Calculated properties

Calculations on CaAu4Ag2 in I4/mmm with PET-OMAD-S (machine-learned potential) yield an isotropic shear modulus μ (Hill approximation) of 28.70 GPa, a Young's modulus E in the Hill approximation of 79.00 GPa, an elastic stiffness coefficient c11 of 147.3 GPa, an elastic stiffness coefficient c12 of 91.76 GPa, an elastic stiffness coefficient c13 of 73.84 GPa and an elastic stiffness coefficient c33 of 187.4 GPa.
Calculations on NaYbF3 in Pm-3m with r2SCAN+rVV10 yield a volume per atom of 15.7 Å3/atom.
Calculations on GaAl3P2Sb2 in Cm (+3% biaxial strain in the (001) plane, other dimensions held) with HSE yield a computed smallest direct gap of 0.748 eV, an energy relative to the unstrained structure of 21.49 meV/atom and a mean biaxial stress (tension positive) of 4.382 GPa.
Calculations on Mg4Zn3CdSe8 in C2 (+4.5% uniaxial strain along [001]) with HSE yield a m_e* of 0.17 m_0.
With GGA-PBEsol, we obtain for rock-salt CdO (+0.75% uniaxial strain along [001]) an energy relative to the unstrained structure of 0.282 meV/atom and a σ (uniaxial, tension positive) of 1.006 GPa.
With v2-sregTM, we obtain for CrV2CN2 in I4/mmm (on the lattice of CrNb2CN2) (remark: doubtful) a magnetic moment of 0.19 μB per atom.
Calculations on NbW in P4/nmm with PBEsol+DMFT yield a max. long-lived d moment (PM state) of 0.085 Bohr magnetons, a highest instantaneous on-site magnetic moment of the d electrons of 1.720 Bohr magnetons and a quasiparticle mass renormalization of 1.050.
Calculations on LaRuSi2 in Cmcm with vdW-DF-C09 yield a near-Fermi-level density of states (DOS, window half-width ≈ 0.2 eV) of 0.461 states/eV per atom.
Calculations on Cu3AgO4 in Pmmm with PBEsol+DMFT yield a computed E_g of 0.00 eV.
Calculations on C6H8O4 in P1 with rVV10 yield a computed E_g of 3.00 eV.
With LDA, we obtain for Zr3S2Te2Se2 in P1 (P1 order with 60% unlike pairs) (remark: doubtful: it includes the strain energy of another functional's geometry) a relative energy vs. the P1 ordering with 67% heteroatomic pairs of 0.750 meV/atom.
With MS-B86bl, we obtain for V2MoC2 in Cmc21 (on the lattice of V2CrC2) a computed E_g of 0.00 eV.